DFT results

Q: What does HSE06 give for the (100) surface of YPd2Zn4 (space group P42/mnm) (7.3 Å film) (remark: doubtful: it includes the strain energy of another functional's geometry)?
A: The specific surface energy is 1.4 J/m^2.

Q: What does LDA give for AgAlS₂(0 1 0) (space group Pna2₁, #33) (15.7 Å film) (remark: doubtful: it includes the strain energy of another functional's geometry)?
A: The specific surface energy is 0.6 J/m^2.

Task: estimate the SevenNet-0 (machine-learned potential) result for TiMo₂Al₂(1 0 0) (space group P4/mbm, #127) (6.7 Å film).
Answer: specific surface energy 1.8 J/m^2

Q: What does r²SCAN give for the (100) surface of HfNi7As2 (space group I4/mmm) (5.6 Å film)?
A: The specific surface energy is 1.8 J/m^2.

Task: estimate the r²SCAN result for YPd₂Sn₂(1 0 0) (space group P4/nmm, #129) (4.4 Å film).
Answer: specific surface energy 0.9 J/m^2

Q: What does WC give for MoRh₃Al₂(1 1 0) (space group P4/mmm, #123) (8.1 Å film) (remark: doubtful: it includes the strain energy of another functional's geometry)?
A: The specific surface energy is 2.4 J/m^2.

Task: estimate the r²SCAN result for Cs₂NiH₄(1 0 0) (space group I4/mmm, #139) (9.1 Å film).
Answer: specific surface energy 0.2 J/m^2

Q: What does SevenNet-l3i5 (machine-learned potential) give for Hg₂Zn₂STe₃(0 1 0) (space group Cm, #8) (6.5 Å film)?
A: The specific surface energy is 0.1 J/m^2.

Q: What does HSE06 give for TaPd(1 1 0) (space group P4/nmm, #129) (4.6 Å film) (remark: doubtful: it includes the strain energy of another functional's geometry)?
A: The specific surface energy is 2.2 J/m^2.

Q: What does LDA give for GaAl₂N₃(1 0 0) (space group I4̄m2, #119) (9.4 Å film) (remark: doubtful: it includes the strain energy of another functional's geometry)?
A: The specific surface energy is 2.5 J/m^2.

Task: estimate the PBEsol result for HfSnSe₂Te₂(1 0 0) (space group C2/m, #12) (6.2 Å film).
Answer: specific surface energy 0.1 J/m^2

Q: What does r2SCAN+D4 give for the (11-20) surface of MgCd2Hg2Te5 (space group R3m) (4.6 Å film) (remark: doubtful: it includes the strain energy of another functional's geometry)?
A: The specific surface energy is 0.3 J/m^2.

Q: What does PBEsol give for BaZnSe₂(1 0 1) (space group P4₂/m, #84) (12.8 Å film)?
A: The specific surface energy is 0.3 J/m^2.

Task: estimate the PET-MAD-S 1.6 (machine-learned potential) result for the (100) surface of Sc5GeTe4 (space group I4/m) (9.1 Å film).
Answer: specific surface energy 0.8 J/m^2

Q: What does LDA give for CaPd₂Sb(1 1 0) (space group Pnma, #62) (7.8 Å film) (remark: doubtful: it includes the strain energy of another functional's geometry)?
A: The specific surface energy is 1.2 J/m^2.

Task: estimate the HSE12s result for the (100) surface of BaGa2Ge2 (space group I4/mmm) (13.4 Å film) (remark: doubtful: it includes the strain energy of another functional's geometry).
Answer: specific surface energy 0.5 J/m^2

Q: What does r²SCAN give for Ti₃Zr₂C₂N₃(1 0 0) (space group C2/m, #12) (17.9 Å film)?
A: The specific surface energy is 3.7 J/m^2.

Task: estimate the PBEsol+D3(BJ) result for Cd₂Zn₃S₅(1 0 0) (space group C2, #5) (13.2 Å film) (remark: doubtful: it includes the strain energy of another functional's geometry).
Answer: specific surface energy 1.2 J/m^2

Q: What does r²SCAN give for the (100) surface of BaAu2Ga2 (space group I4/mmm) (6.8 Å film)?
A: The specific surface energy is 0.8 J/m^2.

Task: estimate the PBEsol result for the (001) surface of V2Ru (space group Cmcm) (6.3 Å film).
Answer: specific surface energy 3.1 J/m^2

Task: estimate the OFR2 result for Nb₂MoGe₆(0 0 1) (space group C222, #21) (20.1 Å film) (remark: doubtful: it includes the strain energy of another functional's geometry).
Answer: specific surface energy 1.7 J/m^2

Task: estimate the HSE12s result for ZrMoGe(0 0 1) (space group Pnma, #62) (16.6 Å film) (remark: doubtful: it includes the strain energy of another functional's geometry).
Answer: specific surface energy 2.5 J/m^2

Task: estimate the MS-B86bl result for Rb₃K₂AgSb₂(112̄0) (space group R3̄m, #166) (9.1 Å film) (remark: doubtful: it includes the strain energy of another functional's geometry).
Answer: specific surface energy 0.3 J/m^2

Task: estimate the PET-OMAD-S (machine-learned potential) result for Ta₃WRu₂(0 0 1) (space group Imma, #74) (13.4 Å film).
Answer: specific surface energy 3.0 J/m^2

Q: What does r²SCAN give for HfCoSi₃(1 0 0) (space group Cmmm, #65) (3.8 Å film)?
A: The specific surface energy is 1.9 J/m^2.

Q: What does r²SCAN give for ZrPt₄Pd(0 1 0) (space group Cmcm, #63) (17.8 Å film)?
A: The specific surface energy is 2.3 J/m^2.

Task: estimate the PBEsol result for the (101) surface of TbCuSb2 (space group P4/nmm) (7.8 Å film).
Answer: specific surface energy 0.9 J/m^2

Q: What does MS0 give for In₃Ga₂Sn₂(1 0 0) (space group C2/m, #12) (15.3 Å film) (remark: doubtful: it includes the strain energy of another functional's geometry)?
A: The specific surface energy is 0.5 J/m^2.

Task: estimate the HSE06 result for the (010) surface of TiNbNi (space group Ima2) (12.1 Å film) (remark: doubtful: it includes the strain energy of another functional's geometry).
Answer: specific surface energy 2.4 J/m^2

Task: estimate the r²SCAN result for the (11-20) surface of InAl4P4As (space group R3m) (5.9 Å film).
Answer: specific surface energy 1.0 J/m^2

Q: What does PET-OMat-S+D3(BJ) (machine-learned potential) give for TiSi₃C₄(0 1 0) (space group Cm, #8) (7.8 Å film)?
A: The specific surface energy is 2.5 J/m^2.

Task: estimate the rMS-RPBEl result for BiVO₄(0 1 0) (space group Pbcn, #60) (5.9 Å film) (remark: doubtful: it includes the strain energy of another functional's geometry).
Answer: specific surface energy 0.1 J/m^2